Within PBE0-D3(BJ)//ωB97X-D3(BJ), the gas-phase dissociative ionization e⁻ + TiCl2(NMe2)2 → TiCl(NMe2)2⁺ + Cl + 2 e⁻ (remark: not checked against measurements) is found to have a thermodynamic energy threshold E_thr at 0 K of 10.98 eV.
the CH2CH2CH2CHCH ring adsorbed on Al/Rh-terminated RhAl(110) was studied in detailed balance with unit sticking on rev-vdW-DF2 (remark: this method missed its lab check on binding energies), where its log10 of the rate constant for desorption in s⁻¹ at 200 °C equals 5.4, its log10 of the rate constant for desorption in s⁻¹ at 300 °C equals 7.5 and its log10 of the rate constant for desorption in s⁻¹ at 400 °C equals 9.0.
Within HSE06, tetragonal (P42/nmc) Hf0.5Zr0.5O2 co-doped with 9.38 at.% Ga and 9.38 at.% V (cation basis) (relaxed lattice parameters and positions (zero stress), one Hf13Zr13Ga3V3O64 SQS, no configurational averaging) (remark: not checked against measurements; the tetragonal cell is distorted, and is tetragonal only on average) is found to have a calculated bandgap (counting any defect levels) of 3.82 eV.
surface decomposition of Al(C2H5)I* to Al(C2H5)* + I* on the Al termination of Al3Ta(110) was studied in optB88-vdW//rev-vdW-DF2 (remark: this method puts whole depositions too far uphill), where its reaction energy E_rxn, non-interacting separate adsorbates equals 0.33 eV.
Within a mean-field microkinetic model on r²SCAN+rVV10//rev-vdW-DF2 (worse than guessing on published processes), the Ir(C2H4)2(acac)/H2O thermal ALD process for Ir on Ir(111) (doses: 10 Pa for 2 s then 100 Pa for 10 s, with 5 s purges, acac: acetylacetonate) (remark: this model missed its lab check; the model has no sink for the precursor's carbon, so any that stays limits growth; no sign that the precursor is stable) is found to have an upper temperature limit of the ALD window (scanned from 50 to 400 °C) of 400 °C.
Within r²SCAN+rVV10, layered hexagonal (held flat) ZnO with Ca on 25% of the cation sites (stress-free, one quasi-random Zn36Ca12O48 cell) is found to have a cell volume normalised by the number of cation sites of 24.62 Å³ and a ratio of the c to the a lattice parameter of 1.289.
The O atom (of those within 4 Å) whose 1s level changes most at an O vacancy (charge +2) in amorphous In-Ga-Zn oxide (In:Ga:Zn = 2:1:1) was studied in LAK with a full core hole on r²SCAN geometries (remark: such values missed their lab check; a learned potential made the glass; some sites aren't minima in HSE06; some sites include a lasting rearrangement of the glass), where its defect-induced shift of the O K-edge XANES centroid for the same atom (mean of 16 sites) equals -0.05 eV, its shift in the centre of gravity of the O K-edge absorption with respect to the same atom in the absence of the defect, minimum across 16 sites equals -0.42 eV, its first-moment (centroid) shift ΔE of the O K-edge absorption versus the same atom in the defect-free host, highest of 16 sites equals 0.56 eV and its 1σ dispersion of the change in X-ray absorption centroid position at the oxygen K edge over 16 sites equals 0.27 eV.
Within r²SCAN molecular dynamics, the Si primary knock-on atom (PKA) in SiC (P63mc) (4H stacking, struck atom on one of the non-equivalent sites with 4 C first neighbours, 0 K cell of 192 atoms, knocked approx. 3° off the direction opposite a bonded neighbour, 69° from a first-neighbour direction, polar angle 69° from c, C atom 3.2 Å ahead along the recoil line and 1.6 Å off it) (remark: not checked against measurements; from the kinematics of one head-on collision with a free atom) is found to have a minimum incident Xe ion energy to transfer the threshold displacement energy (any surviving defect) of 40.8 eV and a minimum incident electron energy to transfer the threshold displacement energy (any surviving defect) of 245 keV.
a free-standing (011) slab of polar orthorhombic (Pca21) HfO2 with 12 cation layers (c as the polar axis, uptake of 3 H2O per surface plus transfer of 1 H⁺ from the positive to the negative surface, cell area 37 Å²) was studied in r²SCAN+rVV10 (remark: not checked against measurements), where its surface stress fxx (x along the 5.22 Å cell edge, tensile > 0) equals -0.62 N/m, its surface stress component perpendicular to the 5.22 Å axis (positive in tension) equals 1.19 N/m and its absolute shear surface stress along the 5.22 Å lattice vector equals 0.02 N/m.
the surface reaction between Al(CH3)2* and MoCl4* giving Al(CH3)2Cl* and MoCl3* on molybdenum (110) was studied in harmonic transition-state theory on RPBE//rev-vdW-DF2 (remark: close to its periodic image, so may depend on the cell's size; only an estimate, as no saddle converged), where its log10 of the forward rate constant in site⁻¹ s⁻¹ at 200 °C and unit coverages equals 6.5, its log10 of the forward rate constant in site⁻¹ s⁻¹ at 300 °C and unit coverages equals 7.5, its log10 of the forward rate constant in site⁻¹ s⁻¹ at 400 °C and unit coverages equals 8.2 and its log10 of the reverse rate constant in s⁻¹ at 300 °C, per site at unit coverages equals 13.1.
Within r2SCAN, the nitrogen-hydrogen pair (N_O–H_i) in zircon-type HfSiO4 (charge +2, C1 symmetry, atom: the defect's N, with 1 H, 1 O, 1 Si and 1 Hf as neighbours) is found to have an Einstein frequency along the stiffest axis (all other atoms fixed) of 973 cm^-1, an Einstein wavenumber along the intermediate principal axis (all other atoms fixed) of 780 cm^-1 and an Einstein wavenumber along the softest principal axis (all other atoms fixed) of 629 cm^-1.
the silicon nitride wet-etch step in which aqueous HF with acetic acid breaks the Si-N bond of the model cluster Si(OH)3-N(SiH3)2 (associative reaction path, 1 M etchant as a preformed complex, 3 added explicit waters) was studied in ωB97M-V/C-PCM//B3LYP-D4 (remark: this method missed its lab check; ωB97M-V's Si-N barriers are far below those from measured etch rates), where its ΔG‡ at 25 °C (maximum rise in G from the reactants or any prior minimum) equals 71.8 kJ/mol and its per-bond log10 TST rate (rate in s⁻¹) for 1 M preassociated etchant at T = 25 °C equals 0.2.